| Formula | System | Theory | Remark | Result |
|---|---|---|---|---|
| α-cristobalite SiO2(101) surface with 4.9 single silanol groups/nm² | reaction O-AlMeCl* + NH2 → O-AlCl(CH2)* + NH3 (hydrogen abstraction by a radical; following O-H* + AlMe2Cl → O-AlMeCl* + CH4; the grafted Al is bonded to one O and one OH of the surface), 1.63 nm² cell | r2SCAN+rVV10 | - | highest occupied orbital energy E_HOMO of the unreacted slab (vacuum level at zero) -7.32 eV; lowest unoccupied eigenvalue of the slab prior to the step (E_vac = 0) -1.82 eV; Δμz per cell at the TS relative to the surface before reaction (z along the outward normal) 0.11 e Å |
| amorphous Ga-Zn-O with Ga:Zn = 1:1 | Ga atom (with a share of the trapped electrons; neighbours O at 1.85, 1.99 and 2.05 Å; nearest metal Zn at 2.36 Å; 2.46 Å from the defect) at interstitial H (charge -1; as a hydroxyl; nearest metals Ga at 2.5 Å, Ga at 2.6 Å, Zn at 2.6 Å, Zn at 2.9 Å and Zn at 3.4 Å) | r²SCAN | a learned potential made the glass; metals trap two of the electrons; includes a lasting rearrangement of the glass | ns(defect) − ns(no defect) within the same atom's sphere 0.13 |